{"formula": "orthorhombic SrGa2Se4", "sg": "Cccm, No. 66", "case": "calculated at 300 K", "xc": "r2SCAN+rVV10", "50% quantile of the κ_L-weighted phonon frequency distribution [cm^-1]": 40, "90% quantile of the κ_L-weighted phonon frequency distribution [cm^-1]": 116}
{"formula": "kyanite (Al2SiO5)", "case": "calculated at 300 K", "xc": "DFT-r2SCAN", "50% quantile of the κ_L-weighted phonon frequency distribution [cm^-1]": 119, "90% quantile of the κ_L-weighted phonon frequency distribution [cm^-1]": 238}
{"formula": "cubic AgAlCr4Se8", "sg": "F-43m, No. 216", "case": "calculated at 300 K", "xc": "DFT-r2SCAN", "50% quantile of the κ_L-weighted phonon frequency distribution [cm^-1]": 29, "90% quantile of the κ_L-weighted phonon frequency distribution [cm^-1]": 92}
{"formula": "NaSrP", "sg": "P-62m", "case": "at 600 K", "xc": "r2SCAN+rVV10", "50% quantile of the κ_L-weighted phonon frequency distribution [cm^-1]": 54, "90% quantile of the κ_L-weighted phonon frequency distribution [cm^-1]": 159}